First-principles data

## Ti2Ta2NbC5 [R3m]
r²SCAN results
absorption cross section per unit volume of a small sphere in water from 400 to 700 nm: 15 μm²/μm³
absorption cross section per unit volume of a small sphere in water from 700 to 1350 nm: 9.2 μm²/μm³

## CoRhIr [Imm2]
r²SCAN results
absorption cross section per unit volume of a small sphere in water from 400 to 700 nm: 7.8 μm²/μm³
absorption cross section per unit volume of a small sphere in water from 700 to 1350 nm: 2.4 μm²/μm³